Calculated properties

r2SCAN ΔSCF on r2SCAN+rVV10 geometries predicts that a C atom (in C6H19AlN3; bonded to 3 H and N; C-N 1.45 Å; one of 4 alike) of reacted Al(NMe2)3 (turned into C6H19AlN3 (with H from the slab, on O)) on OH- and H-passivated Si(100)-2×1 (one of each per dimer, OH lining one side of the row and H the other) (areal coverage of 0.85 per square nanometer) (remark: not checked against measurements; the surface is metastable, as it has a lower form; other products may be lower) has a C 1s binding energy shift relative to C bonded to 3 H and N in gas-phase Al(NMe2)3 of -0.81 eV, an initial-state part of the C 1s shift (relative to C bonded to 3 H and N in gaseous Al(NMe2)3) of 0.31 eV and a final-state (screening) part of the C 1s shift (relative to C bonded to 3 H and N in gaseous Al(NMe2)3) of -1.12 eV. r2SCAN ΔSCF on r2SCAN+rVV10 geometries predicts that a C atom (bonded to 2 F, and to 2 Si and 2 Ti of the surface) of intact adsorbed CF2 on bare C54-phase TiSi₂(001) (areal coverage of 0.64 per square nanometer) (remark: not checked against measurements; the thin slab distorts; the surface is metastable, as it has a lower form; at best metastable, as a reacted form is lower) has a work-function-corrected C 1s binding energy shift vs. C with 2 bonded F neighbours in CF₂ vapour (Φ of the adsorbate-free surface added) of -7.23 eV, a C 1s binding-energy shift excluding final-state relaxation, with the pre-adsorption surface work function added (reference: C bonded to 2 F in gas-phase CF₂) of -1.67 eV and a final-state (FS) term of the C 1s CLS (ref. C bound to 2 F in CF₂ gas, adsorbate-free surface WF added) of -5.56 eV. PBEsol ΔSCF on r2SCAN+rVV10 geometries gives a C atom (bonded to 3 H and C; C-C 1.51 Å; one of 6 alike) of intact adsorbed Ti(OiPr)4 on clean Cu(111) surface (areal coverage of 0.67 per square nanometer) (remark: not checked against measurements; the hole is probably overscreened in this small cell) a core-level C 1s binding-energy shift (relative to C bonded to 3 H and C in gaseous Ti(OiPr)4, after adding the adsorbate-free surface's work function) of -0.08 eV. r2SCAN ΔSCF on r2SCAN+rVV10 geometries predicts that a C atom (bonded to 2 H, C and Zn, and to Zr of the surface) of intact adsorbed ZnEt2 on hydroxylated (1̄11) surface of monoclinic ZrO₂ with 4.5 bridging OH groups per nm² (areal coverage of 0.75 per square nanometer) (remark: not checked against measurements; a bond of the surface opens) has a C 1s chemical shift relative to C bonded to 2 H, C and Zn in gas-phase Zn(C2H5)2 of -1.23 eV, a ΔBE_initial(C 1s) vs C bonded to 2 H, C and Zn in gas-phase ZnEt2 of 0.20 eV and a final-state (screening) part of the C 1s shift (relative to C bonded to 2 H, C and Zn in gaseous ZnEt2) of -1.43 eV. HSE06 ΔSCF on r2SCAN+rVV10 geometries predicts that a C atom (bonded to 3 H and C; one of 2 alike) of intact adsorbed acetylacetone (enol) on bare zinc-blende ZnS(110) (areal coverage of 0.82 per square nanometer) (remark: not checked against measurements) has a C 1s BE shift relative to the free Hacac molecule (C bonded to 3 H and C), 2-atom average of 0.13 eV. PBEsol ΔSCF on r2SCAN+rVV10 geometries predicts that a C atom (bonded to 3 C and Hf; one of 2 alike) of intact adsorbed Hf(MeCp)2Me(OMe) on bare Mo(110) (coverage 0.65 per nm²) (remark: not checked against measurements; partly dissociated, with a bond stretched by over 18%; at best metastable, as a reacted form is lower) has a core-level C 1s binding-energy shift (relative to C bonded to 3 C and Hf in gaseous Hf(MeCp)2Me(OMe), after adding the adsorbate-free surface's work function) of -0.28 eV. PBEsol ΔSCF on r2SCAN+rVV10 geometries predicts that a C atom (bonded to 3 H and In) of intact adsorbed InMe3 on distorted cubic TaN(100) without adsorbates (areal coverage of 0.65 per square nanometer) (remark: not checked against measurements; the thin slab distorts; the surface is metastable, as it has a lower form; the slab is probably too thin, so it may be 0.4 eV off; at best metastable, as a reacted form is lower) has a work-function-corrected C 1s BE shift (adsorbate-free surface Φ added) relative to C coordinated to 3 H and one In in trimethylindium (TMI) vapor of -1.62 eV. PBEsol ΔSCF on HSE06 geometries predicts that a C atom (bonded to 1 B at 1.64 Å and 3 Si at 1.90 to 1.91 Å; bonded to the added B; 1.3 Å into the 4H-SiC from the interface at the Si face (0001) of 4H-SiC) at a Si dangling bond (backed by three C) with B in place of the Si (charge 0; 1.2 Å into the 4H-SiC from the interface at the Si face (0001) of 4H-SiC) in a stack of SiO₂ on the polar planes of SiC (4H polytype) (remark: atoms' shifts narrowly missed their lab check; one small model of the interface) has a C 1s XPS peak shift toward higher binding energy relative to the mean line inside defect-free 4H-SiC of 0.16 eV, a carbon 1s chemical shift excluding final-state screening, referred to the average photoemission line inside the defect-free SiC (4H polytype) of 0.03 eV and a final-state term of ΔBE(C 1s) vs. avg. BE inside defect-free 4H-SiC of 0.13 eV. PBEsol ΔSCF on r2SCAN+rVV10 geometries predicts that a C atom (bonded to 3 C and Ru) of intact adsorbed Ru(EtCp)2 on pristine monoclinic HfO₂(001) (areal coverage of 0.95 per square nanometer) (remark: not checked against measurements; the surface is metastable, as it has a lower form; partly dissociated, with a bond stretched by over 18%; a bond of the surface opens) has a core-level C 1s binding-energy shift (relative to C bonded to 3 C and Ru in gaseous Ru(EtCp)2) of 0.62 eV. PBEsol ΔSCF on r2SCAN+rVV10 geometries gives a C atom (bonded to 3 H and C) of intact adsorbed Si(nPr)(OMe)3 on Ru(0001)-(2×2) with 0.25 ML of O in hcp sites (areal coverage of 0.57 per square nanometer) (remark: not checked against measurements) a core-level C 1s binding-energy shift (relative to C bonded to 3 H and C in gaseous Si(nPr)(OMe)3, after adding the adsorbate-free surface's work function) of -0.72 eV. PBEsol ΔSCF on r2SCAN+rVV10 geometries gives a C atom (in C2H8NSi; bonded to 2 H, N and C) of the adsorbed product of the step O-SiH2(NEt2)* → O-SiH2(NHEt)* + CH2=CH2 (earlier: SiH2(NEt2)2 binds at O-H and loses NEt2 as HNEt2) on a-SiO₂ (4.1 OH/nm²) (areal coverage of 0.69 per square nanometer) (remark: not checked against measurements; one small patch, and a learned potential made the glass; the surface is metastable, as it has a lower form; the product may have lower forms) a C 1s core-level shift (CLS) vs. gas-phase BDEAS C bonded to 2 H, N and C of 0.33 eV. r2SCAN ΔSCF on r2SCAN+rVV10 geometries gives a C atom (bonded to 2 H, N and C; one of 4 alike) of intact adsorbed Hf(NEtMe)4 on bare (010) surface of NiSi (space group Pnma, b < a and b < c) (areal coverage of 0.44 per square nanometer) (remark: not checked against measurements; the thin slab distorts; the surface is metastable, as it has a lower form; the hole is probably overscreened in this small cell; a charge-transfer final state, so the main line may lie higher) a core-level C 1s binding-energy shift (relative to C bonded to 2 H, N and C in gaseous Hf(NEtMe)4, after adding the adsorbate-free surface's work function) of 0.31 eV and a final-state (screening) part of the C 1s shift (relative to C bonded to 2 H, N and C in gaseous Hf(NEtMe)4, after adding the adsorbate-free surface's work function) of -1.42 eV.